Simulation summary

LDA predicts that Hf4AlC3 (space group P63/mmc) has a mean density of states in a window of roughly ±0.4 eV centred on E_F of 0.222 states/eV per atom. GGA-PBEsol gives a neutral Ir vacancy (next to 4 Ir and 8 Rh) in Ir3Rh2 (space group I4/mmm) (25-atom cell) a mean density of states in a window of roughly ±0.4 eV centred on E_F of 1.062 states/eV per atom. LDA predicts that the v_Ge^0 defect (site 6 of 6) in Sn4Ge3 (space group P1) (28-atom cell) has a mean density of states in a window of roughly ±0.4 eV centred on E_F of 0.276 states/eV per atom. HSE12 predicts that the Mg_Ca^0 defect (next to 3 Ag, 6 Ca and 5 Mg) in Ca3Mg2Ag (space group C2/m) (36-atom cell) has a mean density of states in a window of roughly ±0.4 eV centred on E_F of 0.577 states/eV per atom. r²SCAN gives the Au_Zn^0 defect (5-fold site) in Ba2Au4Zn3Ga (space group P-4m2) (30-atom cell) a mean density of states in a window of roughly ±0.4 eV centred on E_F of 0.422 states/eV per atom. r²SCAN gives the Ru_Al^0 defect (site 4 of 6) in Ru3IrCu2Al6 (space group P4mm) (48-atom cell) a mean density of states in a window of roughly ±0.4 eV centred on E_F of 0.473 states/eV per atom. r²SCAN predicts that the Co_Cr defect in CrMnPd6 (space group P4/mmm) (1 in 4) has a mean density of states in a window of roughly ±0.4 eV centred on E_F of 1.019 states/eV per atom, a spin polarization around the Fermi energy of 8.67 %, a M_tot per cell of 33.75 Bohr magnetons and a maximum atom-resolved spin moment of 4.304 Bohr magnetons. optB88-vdW gives Pt2B (space group P63/mmc) a mean density of states in a window of roughly ±0.4 eV centred on E_F of 0.505 states/eV per atom. GGA-PBEsol predicts that the v_Sn^0 defect in LaPtSn (space group P31m) (27-atom cell) has a mean density of states in a window of roughly ±0.4 eV centred on E_F of 0.462 states/eV per atom. r²SCAN predicts that Ti4MnFe2Pd (space group P4/mmm) has a mean density of states in a window of roughly ±0.4 eV centred on E_F of 0.500 states/eV per atom. vdW-DF-cx predicts that a neutral In vacancy (next to 12 Ag) in Ag10In3SnSb2 (space group Pm) (32-atom cell) (remark: doubtful: a label or description may not fit the structure that was computed) has a mean density of states in a window of roughly ±0.4 eV centred on E_F of 0.326 states/eV per atom. r²SCAN gives Cd substituting for Mg (next to 1 Mg, 3 Ru and 12 Zn) in Mg3RuZn8 (space group P3m1) (1 in 9) a mean density of states in a window of roughly ±0.4 eV centred on E_F of 0.235 states/eV per atom. LDA predicts that Fe3Pt2Pd2Ni3 (space group P4mm) has a mean density of states in a window of roughly ±0.4 eV centred on E_F of 1.175 states/eV per atom, a spin polarization around the Fermi energy of -37.83 % and a maximum atom-resolved spin moment of 2.807 Bohr magnetons. SG4 gives Mg2TiCuZn2CdSi2 (space group Amm2) a mean density of states in a window of roughly ±0.4 eV centred on E_F of 0.321 states/eV per atom and an energy of mixing ΔE_mix (reference states: Mg3CuZn2CdSi2 and Ti3CuZn2CdSi2, both in space group Amm2) of -16.84 meV per atom. GGA-PBEsol predicts that Hf2ScNb5C8 (space group P1) (close pair) has a mean density of states in a window of roughly ±0.4 eV centred on E_F of 0.294 states/eV per atom and an E_int of the pair (< 0 for attraction) of -0.096 eV. r²SCAN predicts that the In_Au^0 defect in Au3In (space group Pm-3m) (32-atom cell) (remark: doubtful) has a mean density of states in a window of roughly ±0.4 eV centred on E_F of 0.329 states/eV per atom. GGA-PBEsol gives the Te_P defect in Sc2HfP2 (space group P4/mbm) (1 in 16) a mean density of states in a window of roughly ±0.4 eV centred on E_F of 0.686 states/eV per atom. GGA-PBEsol predicts that Co substituting for Al in Pt3Al (space group P4/mbm) (1 in 8) has a mean density of states in a window of roughly ±0.4 eV centred on E_F of 0.678 states/eV per atom, a spin polarization around the Fermi energy of -15.67 % and a maximum atom-resolved spin moment of 2.223 Bohr magnetons. HSE predicts that the N_i^0 defect in Ir3InAl2 (space group P4/mmm) (24-atom cell) has a mean density of states in a window of roughly ±0.4 eV centred on E_F of 0.204 states/eV per atom. LAK predicts that the Al_Ti defect in TiN (1 in 16) has a mean density of states in a window of roughly ±0.4 eV centred on E_F of 0.377 states/eV per atom. r2SCAN+rVV10 predicts that a neutral Cu vacancy (site 2 of 2) in AgCu2I4 (space group I-4) (35-atom cell) has a mean density of states in a window of roughly ±0.4 eV centred on E_F of 0.802 states/eV per atom. HSE06+D3(BJ) predicts that orthorhombic WTe2 has a mean density of states in a window of roughly ±0.4 eV centred on E_F of 0.165 states/eV per atom. HSE predicts that the Te_P defect in rock-salt ScP (space group Fm-3m) (1 in 27) has a mean density of states in a window of roughly ±0.4 eV centred on E_F of 0.089 states/eV per atom. HSE12s gives the v_Al^0 defect (next to 8 Al and 4 Cu) in TaCuAl6 (space group P4/mmm) (32-atom cell) a mean density of states in a window of roughly ±0.4 eV centred on E_F of 0.407 states/eV per atom.